r²SCAN+U gives MnScInF<sub>6</sub> (space group P312) a lattice vibrational free energy at 50 K of 41 meV per atom, a lattice vibrational free energy at 100 K of 37 meV per atom, a lattice vibrational free energy at 200 K of 18 meV per atom, a lattice vibrational free energy at 298 K of -10 meV per atom, a lattice vibrational free energy at 600 K of -137 meV per atom and a lattice vibrational free energy at 1000 K of -363 meV per atom.
r2SCAN predicts that Mg<sub>6</sub>SeS<sub>5</sub> (space group C2/m) has a c<sub>v</sub> at 298 K of 0.706 J g⁻¹ K⁻¹.
r²SCAN + SOC gives IrGa<sub>2</sub> (space group Cmcm) (remark: The undoped crystal's own electrons and holes change the coefficient by 10 μV/K or more up to 10²¹ per cm³ at 300 K, up to 10²¹ at 600 K and up to 10²¹ at 900 K, and the second set's often at heavier doping and lower temperature too. Those values hang on the overlap, and on giving electrons and holes the same relaxation time. HSE06 gives these bands no gap) a σ<sub>a</sub>/τ (undoped, 300 K) of 910 ×10¹⁸ per Ω m s, a σ<sub>a</sub>/τ (undoped, 600 K) of 910 ×10¹⁸ per Ω m s, a σ<sub>a</sub>/τ (undoped, 900 K) of 900 ×10¹⁸ per Ω m s, an intrinsic σ/τ along b at room temperature of 110 ×10¹⁸ per Ω m s, an intrinsic σ/τ along b at 600 K of 110 ×10¹⁸ per Ω m s and an intrinsic σ/τ along b at 900 K of 110 ×10¹⁸ per Ω m s.
r2SCAN predicts that YGaSi (space group Imma) has a mean phonon frequency ⟨ω⟩ for Y atoms of 137 cm-1, a mean phonon frequency ⟨ω⟩ for Ga atoms of 167 cm-1 and a mean phonon frequency ⟨ω⟩ for Si atoms of 288 cm-1.